DFT results

Task: estimate the rev-vdW-DF2 result for an ordered monolayer of the sulfonic acid C4H10O3S (R-SO3H → RSO3* + ½ H2, R = butyl) on bare W(110) (remark: not checked against measurements; a small difference, which magnifies errors).
Answer: ΔE per added molecule (3.54 → 4.04 molecules/nm², ΔE < 0 favorable) -3.1 eV and ΔE per added molecule (4.04 → 4.72 molecules/nm², ΔE < 0 favorable) -3.0 eV

Task: estimate the rev-vdW-DF2//r2SCAN+rVV10 result for an inhibitor layer of trichloro(propyl)silane (bound by Si(nPr)Cl3 → SiC3H7Cl2* + Cl*) on clean Cu(111) (lateral cell area: 1.48 nm²) (remark: r2SCAN+rVV10 missed its lab check on layers' densities and losses).
Answer: ΔE per molecule added, θ = 0 → 0.7 nm⁻² -1.01 eV, ΔE per molecule added, θ = 0.7 → 1.3 nm⁻² -1.17 eV, ΔE per molecule added, θ = 1.3 → 2 nm⁻² -1.16 eV and ΔE per molecule added, θ = 2 → 2.7 nm⁻² 0.05 eV

Task: estimate the ωB97M-V//r2SCAN+rVV10 result for an inhibitor layer of aniline (bound by aniline → C6H6N* + H*, opening a bond of the surface) on amorphous Si3N4 with 4.3 F and 4.3 NH per nm² (1.16 nm² cell) (remark: r2SCAN+rVV10 missed its lab check on layers' densities and losses; one patch of a glass that a learned potential made; the slab has a lower form; this layer may not form).
Answer: ΔE per molecule added, θ = 0 → 0.9 nm⁻² -1.62 eV, ΔE per molecule added, θ = 0.9 → 1.7 nm⁻² -1.33 eV, ΔE per molecule added, θ = 1.7 → 2.6 nm⁻² -1.32 eV, ΔE per molecule added, θ = 2.6 → 3.4 nm⁻² -1.01 eV and ΔE per molecule added, θ = 3.4 → 4.3 nm⁻² -0.61 eV

Q: What does rev-vdW-DF2//r2SCAN+rVV10 give for an inhibitor layer of (dimethylamino)trimethylsilane (bound by SiMe3(NMe2) → SiC3H9* + C2H6N*, opening a bond of the surface) on amorphous SiO₂ with 4.1 × 10¹⁴ F atoms/cm² (lateral cell area: 1.45 nm²) (remark: r2SCAN+rVV10 missed its lab check on layers' densities and losses; one more molecule would fit; one patch of a glass that a learned potential made; sensitive to the site; the slab has a lower form; this layer may not form)?
A: The ΔE per molecule added, θ = 0 → 0.7 nm⁻² is -2.08 eV and the ΔE per molecule added, θ = 0.7 → 1.4 nm⁻² is -0.58 eV.

Q: What does rev-vdW-DF2//r2SCAN+rVV10 give for an inhibitor layer of methanethiol (bound by MeSH → CH3S* + ½ H2) on bare (100) face of TiN (lateral cell area: 1.78 nm²) (remark: r2SCAN+rVV10 missed its lab check on layers' densities and losses; its electronic state is in doubt)?
A: The ΔE per molecule added, θ = 0 → 0.6 nm⁻² is -1.16 eV, the ΔE per molecule added, θ = 0.6 → 1.1 nm⁻² is -1.17 eV, the ΔE per molecule added, θ = 1.1 → 2.2 nm⁻² is -1.09 eV, the ΔE per molecule added, θ = 2.2 → 2.8 nm⁻² is -1.26 eV, the ΔE per molecule added, θ = 2.8 → 3.4 nm⁻² is -1.19 eV and the ΔE per molecule added, θ = 3.4 → 3.9 nm⁻² is -1.15 eV.

Q: What does r2SCAN+rVV10 on rev-vdW-DF2 geometries give for an ordered monolayer of the phosphonic acid C6H6F9O3P (R-PO(OH)2 → RPO3H* + H*, R = 1H,1H,2H,2H-perfluorohexyl, H* on a surface anion) on clean (111) facet of Cu₂O (remark: not checked against measurements; a non-stoichiometric surface may be more stable; a small difference, which magnifies errors; at one density or more, includes a rearrangement of the surface; at one density or more, a proton has passed between the heads, so the equation gives their average form)?
A: The ΔE per added molecule (2.15 → 3.23 molecules/nm², ΔE < 0 favorable) is -2.6 eV.

Q: What does r2SCAN+rVV10 on rev-vdW-DF2 geometries give for an ordered monolayer of the carboxylic acid C13H23F3O2 (R-COOH → RCOO* + H*, R = 12,12,12-trifluorododecyl, H* on a surface anion) on bare (0001) surface of α-Al₂O₃ (remark: not checked against measurements; a small difference, which magnifies errors)?
A: The ΔE per added molecule (2.56 → 3.41 molecules/nm², ΔE < 0 favorable) is -4.2 eV.

Task: estimate the r2SCAN+rVV10 on rev-vdW-DF2 geometries result for an ordered monolayer of the phosphonic acid C2H7O3P (R-PO(OH)2 → RPO3H* + ½ H2, R = ethyl) on bare Ru(0001) (remark: not checked against measurements; a small difference, which magnifies errors).
Answer: ΔE per added molecule (3.17 → 3.97 molecules/nm², ΔE < 0 favorable) -2.6 eV and ΔE per added molecule (3.97 → 4.54 molecules/nm², ΔE < 0 favorable) -3.1 eV

Q: What does rev-vdW-DF2//r2SCAN+rVV10 give for an inhibitor layer of aniline (bound by aniline → C6H6N* + ½ H2) on clean Mo(110) (lateral cell area: 1.54 nm²) (remark: r2SCAN+rVV10 missed its lab check on layers' densities and losses)?
A: The ΔE per molecule added, θ = 0 → 0.7 nm⁻² is -3.06 eV, the ΔE per molecule added, θ = 0.7 → 1.3 nm⁻² is -2.68 eV, the ΔE per molecule added, θ = 1.3 → 2 nm⁻² is -2.81 eV and the ΔE per molecule added, θ = 2 → 2.6 nm⁻² is -2.52 eV.

Q: What does HSE06-D3(BJ)//r2SCAN+rVV10 give for an inhibitor layer of CF3COOH (bound by CF3COOH + OH* → C2O2F3* + H2O) on non-crystalline HfO₂ with 6.7 surface OH groups per square nanometer (lateral cell area: 1.19 nm²) (remark: r2SCAN+rVV10 missed its lab check on layers' densities and losses; one patch of a glass that a learned potential made)?
A: The ΔE per molecule added, θ = 0 → 0.8 nm⁻² is -0.88 eV, the ΔE per molecule added, θ = 0.8 → 1.7 nm⁻² is -0.94 eV, the ΔE per molecule added, θ = 1.7 → 2.5 nm⁻² is -0.69 eV, the ΔE per molecule added, θ = 2.5 → 3.3 nm⁻² is -0.47 eV, the ΔE per molecule added, θ = 3.3 → 4.2 nm⁻² is 0.00 eV and the ΔE per molecule added, θ = 4.2 → 5 nm⁻² is 0.45 eV.

Q: What does rev-vdW-DF2 give for an ordered monolayer of the thiol C6H6S (R-SH → RS* + ½ H2, R = phenyl) on clean Ta(110) (remark: not checked against measurements; a small difference, which magnifies errors; at one density or more, a packing with broken molecules is lower, so the layer may not last)?
A: The ΔE per added molecule (3.72 → 4.35 molecules/nm², ΔE < 0 favorable) is -2.4 eV.

Task: estimate the optB88-vdW on rev-vdW-DF2 geometries result for an ordered monolayer of the thiol C8H18S (R-SH → RS* + H*, R = octyl, H* on a surface anion) on bare rutile TiO2(110) (remark: not checked against measurements; sensitive to the slab's thickness; a small difference, which magnifies errors; at one density or more, protons moved, so the layer isn't quite the equation's product).
Answer: ΔE per added molecule (2.61 → 3.49 molecules/nm², ΔE < 0 favorable) -1.8 eV